Ag7Cu (Fm-3m), Co substituting for Cu, 1 in 4 by HSE06 → density of states within about 0.4 eV of the Fermi level 0.231 states/eV per atom, spin polarisation near the Fermi level -2.19 %, net spin moment of the cell 2.053 μB, largest spin moment on one atom 2.055 μB
Mg3Ag4Al (I4/mmm) by HSE06 → density of states within about 0.4 eV of the Fermi level 0.208 states/eV per atom
Cu2STe (P4mm), sheet, 2 layers by LDA → density of states within about 0.2 eV of the Fermi level 0.659 states/eV per atom
Cs2F6IrK (Fm-3m), Pb_Ir defect, 1/4 substitution by r2SCAN → mean distance from the doped site to its 6 nearest neighbours 2.395 Å, change in volume per atom 6.282 %